Simulation summary

clean Mo(110), surface Mo atom (bonded to 10 Mo, and to S of the adsorbate; level with the adsorbate-free surface's top heavy atom; one of 3 alike) beside reacted H2S (split into S (on Mo) and 2 × H (on Mo)), coverage 0.89 per nm² by r²SCAN+rVV10 (remark: other products may be lower) -> shortest Mo–Mo bond length 2.66 Å, d_max(Mo–Mo) 3.30 Å, Mo–S bond length to the adsorbate 2.39 Å